First-principles data

RPBE//rev-vdW-DF2 predicts that RuO4 on NH-precovered Ru(0001) (7.9 NH/nm²) (supercell area of 1.02 nm²) (remark: the same calculation in rev-vdW-DF2 missed its lab check on clean surfaces; the layer rearranges into a higher form than its reference, and a lower one may exist; an adsorbed state may be short-lived; it may split as it lands; a ligand has nearly left the adsorbed molecule) has a change in adsorption energy from the clean surface (positive if weaker) of 1.78 eV. optB88-vdW//rev-vdW-DF2 predicts that SiH4 on (CH3)3CN-precovered Mo(110) (2.9 (CH3)3CN/nm²) (supercell area of 1.75 nm²) (remark: the same calculation in rev-vdW-DF2 missed its lab check on clean surfaces; it may split as it lands; an adsorbed state may be short-lived; the clean surface's cell may differ in width) has a change in adsorption energy from the clean surface (positive if weaker) of 0.16 eV.